DFT results

According to LAK, a sheet of HfSn2S3Se3 (remark: doubtful: it includes the strain energy of another functional's geometry) has a mixing energy relative to isostructural SnSSe and HfSSe sheets of 9.300 meV per atom.

According to HSE06, an ultrathin sheet of Hf2SnS3Se3 (remark: doubtful: it includes the strain energy of another functional's geometry) has a mixing energy relative to isostructural SnSSe and HfSSe sheets of 53.38 meV per atom.